Compound; Symmetry; Case; Method; Result
fct FePt; -; +4.5% shear, axes [110] and [001]; PET-OMat-S (machine-learned potential); "strain energy per atom 9.438 meV/atom; stress in shear 4.797 GPa"
BeHg3S4; R3m; -; PET-OMAD-S (machine-learned potential); V/N 22.3 Å^3/atom
LaPt2As; I-42d; -; DFT-PBEsol; calculated energy gap 0.00 eV
tetragonal Fe5PtCoNi3; P4mm; biaxially strained by +0.8% in the (001) plane; DFT-PBEsol; "density of electronic states g(E) within roughly 0.2 eV on either side of the Fermi level 0.883 states/eV per atom; near-EF spin polarization -53.90 %; largest local magnetic moment (spin contribution) 2.688 Bohr magnetons; strain energy per atom 1.216 meV/atom; average in-plane stress (σxx + σyy)/2 (tensile > 0) 1.709 GPa"
cubic Mo2IrNiSi2; F-43m; external pressure of 2 GPa; PET-OMat-S (machine-learned potential); V/N 15.5 Å^3/atom
ZrNbAg6; Amm2; -; DFT-PBEsol; density of electronic states g(E) within roughly 0.4 eV on either side of the Fermi level 0.610 states/eV per atom
tetragonal CaZrO3; P4/mbm; -; TASK; electron effective mass 0.58 mₑ
monoclinic Pb7S5Se2; C2/m; biaxially strained by +3% in the (001) plane; PET-MAD-S 1.6 (machine-learned potential); "strain energy per atom 11.99 meV/atom; average in-plane stress (σxx + σyy)/2 (tensile > 0) 2.304 GPa"